1. CuAg3 (space group Pm-3m): WC Hill-averaged Poisson ratio 0.359, longitudinal wave velocity of the polycrystalline aggregate 4.222 km/s, polycrystalline shear wave velocity 1.978 km/s, Debye temperature from elastic constants 265.4 K
2. LaRu (space group Pm-3m): hybrid DFT (HSE06) Hill-averaged Poisson ratio 0.350, longitudinal wave velocity of the polycrystalline aggregate 3.981 km/s, polycrystalline shear wave velocity 1.912 km/s, Debye temperature from elastic constants 227.5 K
3. Tl2Li3I5 (space group C2/m): DFT (LDA) Hill-averaged Poisson ratio 0.314, longitudinal wave velocity of the polycrystalline aggregate 2.660 km/s, polycrystalline shear wave velocity 1.386 km/s, Debye temperature from elastic constants 147.9 K
4. Ti5CrSe6 (space group P-31m): DFT (PBEsol) Hill-averaged Poisson ratio 0.201, longitudinal wave velocity of the polycrystalline aggregate 5.470 km/s, polycrystalline shear wave velocity 3.345 km/s, Debye temperature from elastic constants 431.9 K
5. CoNiAl2 (space group Cm): DFT (PBEsol) Hill-averaged Poisson ratio 0.275, longitudinal wave velocity of the polycrystalline aggregate 6.986 km/s, polycrystalline shear wave velocity 3.890 km/s, Debye temperature from elastic constants 567.1 K
6. Ti2C (space group Fd-3m): DFT (r2SCAN) Hill-averaged Poisson ratio 0.270, longitudinal wave velocity of the polycrystalline aggregate 7.571 km/s, polycrystalline shear wave velocity 4.250 km/s, Debye temperature from elastic constants 593.0 K
7. ZrNi2 (space group Fd-3m): DFT (PBEsol) Hill-averaged Poisson ratio 0.307, longitudinal wave velocity of the polycrystalline aggregate 5.840 km/s, polycrystalline shear wave velocity 3.084 km/s, Debye temperature from elastic constants 430.8 K
8. W2IrPt (space group Pmm2): DFT (PBEsol) Hill-averaged Poisson ratio 0.261, longitudinal wave velocity of the polycrystalline aggregate 5.375 km/s, polycrystalline shear wave velocity 3.055 km/s, Debye temperature from elastic constants 411.4 K
9. Y3ScO (space group Pm-3m): SG4 Hill-averaged Poisson ratio 0.319
10. La3AlS (space group Pm-3m): hybrid DFT (HSE06) Hill-averaged Poisson ratio 0.272, longitudinal wave velocity of the polycrystalline aggregate 4.486 km/s, polycrystalline shear wave velocity 2.511 km/s, Debye temperature from elastic constants 260.0 K
11. VCoSi (space group F-43m): hybrid DFT (HSE06) Hill-averaged Poisson ratio 0.268, longitudinal wave velocity of the polycrystalline aggregate 7.968 km/s, polycrystalline shear wave velocity 4.486 km/s, Debye temperature from elastic constants 636.0 K
12. MgHfIrRh (space group F-43m): hybrid DFT (HSE06) Hill-averaged Poisson ratio 0.289, longitudinal wave velocity of the polycrystalline aggregate 4.886 km/s, polycrystalline shear wave velocity 2.663 km/s, Debye temperature from elastic constants 352.0 K
13. Nb3Hg (space group Pm-3n): DFT (PBEsol) Hill-averaged Poisson ratio 0.391, longitudinal wave velocity of the polycrystalline aggregate 4.603 km/s, polycrystalline shear wave velocity 1.947 km/s, Debye temperature from elastic constants 250.6 K
14. CrPdFeNi3 (space group R3m): DFT (PBEsol) (remark: not the ground state) Hill-averaged Poisson ratio 0.302, longitudinal wave velocity of the polycrystalline aggregate 5.642 km/s, polycrystalline shear wave velocity 3.006 km/s, Debye temperature from elastic constants 438.2 K
15. Cs3NaTe (space group Pm-3m): SOGGA Hill-averaged Poisson ratio 0.295
16. Fr2AgBiBr6 (space group Fm-3m): PET-MAD-S 1.6 (machine-learned potential) Hill-averaged Poisson ratio 0.341, longitudinal wave velocity of the polycrystalline aggregate 2.627 km/s, polycrystalline shear wave velocity 1.291 km/s, Debye temperature from elastic constants 130.3 K